ClKO3 phase II
functional: GGA-PBEsol
lattice constant a: 5.714 Å
lattice constant c: 8.605 Å
density: 2.509 g/cm³
mean distance to the nearest neighbour: 1.770 Å
measured: ClKO3 (monoclinic, P21/m): density 2.32 g/cm³ (specific gravity)

CdHgSbCl (P3m1), at 0.5 GPa
functional: GGA-PBE
lattice constant a: 4.772 Å
lattice constant c: 7.053 Å
density: 5.614 g/cm³
mean distance to the nearest neighbour: 2.734 Å
mean distance from the Sb site to its 4 nearest neighbours: 2.764 Å

BiFeO6Sc2 (Cm)
functional: GGA-PBEsol
lattice constant a: 8.409 Å
lattice constant b: 6.001 Å
lattice constant c: 6.745 Å
density: 4.398 g/cm³
mean distance to the nearest neighbour: 1.934 Å
β of the conventional cell: 90.20 °

Cr5S8 (P-3m1), under 2 GPa
functional: GGA-PBE
lattice constant a: 6.833 Å
lattice constant c: 5.372 Å
density: 3.948 g/cm³
mean distance to the nearest neighbour: 2.361 Å
mean distance from the S site to its first shell of neighbours: 2.374 Å